W$_2$MoO$_8$ (space group #38), vanadium-on-W substitution (7-fold site), sublattice concentration 1/6 by DFT (PBEsol) => substitution energy E$_{sub}$ -0.52 eV
Pt$_{12}$FeV$_3$ (space group #123) by vdW-DF-cx (remark: doubtful: it includes the strain energy of another functional's geometry) => formation energy per atom -0.38 eV atom⁻¹
Sn$_3$PbSr$_2$Se$_9$ (space group #5) by DFT (PBEsol) => formation energy per atom -0.68 eV atom⁻¹
(110)-oriented Heusler InPd$_2$Ti surface, film thickness 6.7 Å by optB88-vdW => vacuum work function 4.50 eV
(11$\bar{2}$0)-oriented BiK$_2$Rb surface (space group #187), film thickness 12.4 Å by HISS+SOC => electron affinity χ 2.27 eV
Co$_3$ZrHf$_2$ (space group #123) by PET-OMat-S (machine-learned potential) => formation energy per atom -0.37 eV atom⁻¹
(100)-oriented InAgRbCl$_6$ surface (space group #5), film thickness 6.9 Å by DFT (PBEsol) => density of states within about 0.2 eV of the Fermi energy 0.608 states/eV per atom
UAu2Al2 (space group Cmme), (110) surface, 4.3 Å film by HSE03 (remark: not the ground state) => vacuum work function 4.12 eV
TiZrO$_4$, (110) surface slab, t$_{film}$ ≈ 7 Å, surface ∥ parent {100}_tet by BLYP => electron affinity χ 4.76 eV
PdAu5InSb (space group Amm2) by DFT (PBEsol) => volume per atom 17.9 Å3/atom
CoTi (space group #221) by PBEsol+DMFT => largest screened d-shell local moment in the paramagnetic phase 0.428 Bohr magnetons, highest instantaneous on-site magnetic moment of the d electrons 1.626 Bohr magnetons
Ti$_4$HfC$_5$ (space group #87), neutral vacant Hf site, calculated in a cell of 40 atoms by r2SCAN meta-GGA => average outward breathing displacement of the defect's nearest neighbours 0.038 angstrom, maximum displacement of a host atom from its unrelaxed position 0.059 angstrom